Computed values

Task: estimate the r²SCAN+rVV10 result for Be3CdO4 in No. 121 (on the lattice of Be3MgO4).
Answer: electron band mass 0.41 m₀

Task: estimate the SevenNet-0+D3(BJ) (machine-learned potential) result for Pb2HfSnO6 in C2/m.
Answer: enthalpy of formation -2.1 eV atom⁻¹

Task: estimate the HSE06@PBE result for ordered InAl0.5Ga0.5O3 in No. 146 (-3% biaxial strain in the (0001) plane).
Answer: calculated band-gap energy 3.8 eV

Q: What does PBE give for Ti7Nb2 in No. 187 (-0.8% uniaxial strain along [0001])?
A: The volume is 17 Å3/atom.

Q: What does r2SCAN give for InAlO3 in No. 160?
A: The crystal density is 6.082 g/cm3, the ⟨dNN⟩ is 1.903 Å, the lattice parameter a is 5.188 Å and the c-axis length is 6.668 Å.

Q: What does SCAN give for Bi2Te in No. 129?
A: The DOS near EF (about ±0.2 eV) is 0.582 states/eV per atom.

Task: estimate the PBEsol result for TaMoN2 in P3m1 (+0.5% uniaxial strain along [0001]).
Answer: DOS near EF (about ±0.2 eV) 0.320 states/eV per atom, elastic strain energy 0.512 meV per atom and σ (uniaxial, tension positive) 3.347 GPa

Q: What does PBEsol give for TaSiC2 in No. 156 (P3m1 order with 25% unlike pairs)?
A: The volume is 12 Å3/atom.